Calculated properties

Q: What does r2SCAN+rVV10 give for the etch step Cl(g) → Cl (on the site's own Si and its neighbour Si), with the surface's Si-Si (the named bond) parted (the first reaction of Cl• near the Si-Si dimer bond of (*Si)2(*SiCl)SiCl; doped with As; As in place of a subsurface Si, two bonds from the site) on dimerized Si(100)-(2×1) with one terminal Si-Cl bond per dimer atom (1.18 nm² cell) (remark: for very heavy doping, and the dopant's effect is uncertain by about 0.1 eV)?
A: The length of the new Si-Cl bond in the product is 2.62 Å.

Q: What does r2SCAN+rVV10 give for the etch step (*O)3Si(OH) + HCl(g) → (*O)2SiCl(OH) + *OH (HCl breaking the Si-O back bond) on α-quartz SiO2(10-10) surface with 7.6 vicinal Si-OH groups per nm² (1.31 nm² cell)?
A: The length of the new Si-Cl bond in the product is 2.05 Å and the length of the new O-H bond in the product is 0.97 Å.

Task: estimate the r2SCAN+rVV10 result for the etch step (*N)2(*NH)SiF + HCl(g) → (*N)(*NH)SiClF + *NH (HCl breaking the Si-N back bond (to *N)) on amorphous Si3N4 surface bearing 4.3 fluorine atoms and 4.3 NH groups per square nanometer (at the Si that starts bonded to F at 1.59, N at 1.69, N at 1.80 and N at 1.84 Å, whose 1.80 Å bond breaks, 1.16 nm² cell) (remark: a ligand bridges two atoms, which the equation doesn't show; its edge-sharing tetrahedra may be unusually reactive; one patch of a glass that a learned potential made; one site of one small amorphous model; the surface is metastable, as it has a lower form).
Answer: length of the new Si-Cl bond in the product 2.16 Å and length of the new N-H bond in the product 1.02 Å